DFT results

When unstrained Ga2O3 (β, C2/m) is measured, the smallest direct gap is 4.9 eV (ARPES). Within DFT (PBEsol), monoclinic Ga2O3 (+3% [100] uniaxial strain) is found to have a theoretical direct band gap of 2.102 eV.

Within MACE-MPA-0 (machine-learned potential), orthorhombic Ti3GeO8 (Cmmm, orthorhombic) is found to have a volume per atom of 10.4 Å³ per atom.

Within DFT (PBE), tetragonal HfTiGe2O8 (I-4, tetragonal) is found to have a theoretical direct band gap of 2.703 eV.

Within DFT (PBE), a nanosheet of HfZrTaS6 (in-plane εxx = εyy = +1.5%) is found to have a mean NN distance of 2.518 angstrom, a thickness between the outermost atoms of 2.953 angstrom, a min. S–1NN distance of 2.474 angstrom and a distance from S to its farthest first-shell neighbor of 2.599 angstrom.

Within Stillinger-Weber (force field), 4H-ZnS (initial symmetry P63mc, configuration 1) is found to have an elastic stiffness constant C44 of 20.51 GPa and an energy difference ΔE with respect to the wurtzite phase of 0.00 meV/atom.

rock-salt TlBr (Fm-3m, cubic) (using the TlCl cell parameters) was studied in DFT (PBE), where its mean NN distance equals 3.255 angstrom and its average distance from the Br site to its 6 nearest neighbors equals 3.255 angstrom.

Within PET-MAD-S 1.6 (machine-learned potential), orthorhombic In2TeS (Fmmm, orthorhombic) (remark: without LO-TO splitting) is found to have a highest Γ-point phonon frequency of 309 cm^-1.

PbGeMoO6 (P312) was studied in GW (G0W0 from PBE), where its theoretical band-gap energy equals 2.08 eV.

As measured, TlCl (Pm-3m) has a shear modulus of 9.2 GPa, a Young's modulus of 24 GPa, a Poisson's ratio of 0.33 (CsCl type, 300 K, Hill average from single-crystal constants, ultrasonic pulse) and a longitudinal speed of sound of 2.26 km/s (298 K). TlCl (Pm-3m) was studied in DFT (PBE), where its shear modulus (VRH average) equals 8.03 GPa, its Young's modulus (Voigt–Reuss–Hill average) equals 21.53 GPa, its relative energy (rocksalt phase = 0) equals 46.46 meV/atom, its Poisson's ratio (Hill) equals 0.341 and its speed of sound (longitudinal, polycrystalline) equals 2.219 km s⁻¹.

PbGe2Si5 (R3m) was studied in LAK (remark: doubtful: it includes the strain energy of another functional's geometry), where its formation energy per atom equals 0.22 eV per atom.

Within r2SCAN meta-GGA, trigonal Li2PtC2 (P-3m1, trigonal) (+1% [11-20] uniaxial strain, lateral dimensions fixed) is found to have a strain energy per atom of 0.145 meV/atom and an axial stress under uniaxial loading (tensile positive) of 0.624 GPa.

Within PET-OMat-S (machine-learned potential), orthorhombic Cs3KRb2Cl3Br3 (Cmm2, orthorhombic) (+2.4% (010) biaxial strain) is found to have a strain energy per atom of 2.890 meV/atom and a half-trace of the in-plane stress tensor (compression negative) of 0.497 GPa.